## bare (0001) face of ruthenium, reaction [C4H9S]* + CoCp2 → C5H5* + [C4H9S]Co(C5H5) (CoCp2 = bis(cyclopentadienyl)cobalt) at a full inhibitor layer of butanethiol (bound by BuSH → C4H9S* + ½ H2; 5.7 per nm²), less one molecule per cell,, 1.57 nm² periodic slab, gas held at 10 Pa
transition-state theory on optB88-vdW//r2SCAN+rVV10 results
remark: not checked against measurements; from a constrained structure, not a true saddle; the separated products may be too high; the true top may be higher; with estimated vibrations
lg(r_net / s⁻¹) per site, competing pathways excluded, T = 150 °C: -17.4
lg(r_net / s⁻¹) per site, competing pathways excluded, T = 250 °C: -14.3
lg(r_net / s⁻¹) per site, competing pathways excluded, T = 350 °C: -12.1